gaseous CrS3, name: chromium trisulfide by ωB97M-V//ωB97X-D3(BJ) (remark: spin-contaminated) => contribution of sulfur 3p atomic orbitals to the molecular orbital holding the excess electron in the relaxed anion 100 %, RMS radius of the excess-electron orbital in the relaxed anion 2.4 Å